Simulation summary

Crystal & Case & Functional & Remark & Result \\
\hline
bare tungsten(110) & reaction Hf(NMe2)4 → Hf(NMe2)3* + NMe2* (Hf(NMe2)4 = tetrakis(dimethylamido)hafnium) at a full inhibitor layer of octylphosphonic acid (bound by OctPO3H2 → PC8H18O3* + ½ H2; 5.4 per nm²), 1.48 nm² cell & optB88-vdW//r2SCAN+rVV10 & not checked against measurements; a surface atom is drawn up, over an unknown barrier; from a constrained structure, not a true saddle; its electronic state is in doubt; the inhibitors move aside, over an unknown barrier & transition-state energy relative to the separated reactants 14.66 eV; activation barrier relative to the adsorbed state 15.49 eV; E_TS(inhibited) − E_TS(uninhibited), each at its best site 17.62 eV \\
bare amorphous HfO2 & reaction Ru(tmm)(CO)3 → RuC7H6O3* (in which its C bonds to the surface's O; Ru(tmm)(CO)3 = tricarbonyl(trimethylenemethane)ruthenium), 1.19 nm² cell & HSE06-D3(BJ)//r2SCAN+rVV10 & r2SCAN+rVV10 missed its lab check on barriers; one patch of a glass that a learned potential made & transition-state energy relative to the separated reactants -0.80 eV \\
bare Ru(0001) & reaction [C6H12BO2]* + Ru(tmm)(CO)3 → [C6H12BO2]Ru(tmm)(CO)2* + CO (Ru(tmm)(CO)3 = tricarbonyl(trimethylenemethane)ruthenium) at a full inhibitor layer of pinacolborane (bound by HBpin → BC6H12O2* + ½ H2; 2.5 per nm²), 1.57 nm² cell & optB88-vdW//r2SCAN+rVV10 & not checked against measurements; a structure isn't fully relaxed; from a constrained structure, not a true saddle & transition-state energy relative to the separated reactants 2.74 eV; activation barrier relative to the adsorbed state 3.28 eV \\